Calculated properties

Within r2SCAN+D3(BJ), WAsI (Pm) is found to have a mean distance from I to its 3 nearest neighbours of 2.770 Å.

Within PBE+D3(BJ), PbMg2IBr5 (Pm) is found to have a mean distance from I to its 3 nearest neighbours of 2.898 Å and a mean distance from Br to its 3 nearest neighbours of 2.836 Å.

Within PBE+D3(BJ), monoclinic Pb2Mg4I11Br (Pm) is found to have a mean distance from I to its 3 nearest neighbours of 3.031 Å and a mean distance from Br to its 3 nearest neighbours of 2.770 Å.